## InAl2P3 [I-4m2, #119], under an applied pressure of 6 GPa
r2SCAN results
change in cell volume: -6.123 %

## La4RuZn [Cmmm]
PBEsol results
ΔH_f: 0.00 eV per atom

## CoPd3 [P4/mmm, #123], biaxially strained by -2% in the (001) plane
PBEsol results
atomic volume: 13.5 A^3/atom

## CsBrF2 [R-3m]
evGW0@r2SCAN results
calculated energy band gap: 7.45 eV

## ZnAgCu [P3m1]
PBEsol results
remark: doubtful
electronic mean free path ℓ at 300 K: 19.58 nm

## MgBe5S2Te4 [P3m1, #156]
PBEsol results
electron effective mass: 0.40 m_e

## BaCdOSe [P6_3mc, #186], biaxially strained by +0.75% in the (0001) plane
PBEsol results
static dielectric constant κ: 12.1

## CsAlS2 [C2/c], +1.6% uniaxial strain along [010]
r2SCAN results
largest Cs–ligand distance in the first coordination shell: 3.797 Å
mean lateral strain ε_lat: -0.382 %

## Rb2AuAgSe2 [C2/m, #12]
PBEsol results
calculated direct band gap: 1.548 eV

## Li2CaMgBr4Cl2 [P1, #1], under uniaxial strain of +2% in the [010] direction, other dimensions fixed
r2SCAN results
static dielectric constant κ: 9.0

## Zr2TaN3 [Immm, #71]
r2SCAN results
atomic volume: 11.5 A^3/atom

## ZrTiPtSe6 [P3m1, #156]
HSE06+D3(BJ) results
ΔH_f: -1.08 eV per atom